Calculated properties

CuO (P42/mmc) (+4.5% shear strain between [110] and [001]) was studied in PW91, where its density of states within about 0.2 eV of the Fermi energy equals 0.561 states/eV per atom and its average Fermi velocity equals 2.915 10⁵ m/s. Within DFT (PBE), CsPdCl3 (P63/mmc) (on the lattice of CsCuCl3) is found to have a density of states within about 0.2 eV of the Fermi energy of 1.127 states/eV per atom. Within DFT (PBE), the Hf-Pt compound HfPt5 (F-43m, #216) (at p = 10 GPa) is found to have a density of states within about 0.2 eV of the Fermi energy of 0.523 states/eV per atom. SnMoSe2Te2 (P3m1, #156) was studied in DFT (LDA), where its density of states within about 0.2 eV of the Fermi energy equals 0.330 states/eV per atom. Within RPBE, molybdenum titanium germanide (MoTi3Ge4) (R3, #146) (at the lattice parameters of MoMn3Ge4) is found to have a density of states within about 0.2 eV of the Fermi energy of 0.655 states/eV per atom. the Mg-Hf-Nb compound MgHfNb2 (Pmm2, #25) (at p = 8 GPa) was studied in SCAN, where its density of states within about 0.2 eV of the Fermi energy equals 1.002 states/eV per atom. nickel (Ni) was studied in DFT (r2SCAN), where its density of states within about 0.2 eV of the Fermi energy equals 1.387 states/eV per atom, its average Fermi velocity equals 3.310 10⁵ m/s, its degree of spin polarisation around E_F equals -79.74 % and its largest local magnetic moment (spin contribution) equals 0.745 μ_B. Measurements on it find an ordered moment of 0.6 μB (fcc, for Ni, 0 K, neutron diffraction). Within MS2, Ta2AsP (Imm2) (-3% biaxial strain in the (001) plane) is found to have a density of states within about 0.2 eV of the Fermi energy of 0.122 states/eV per atom.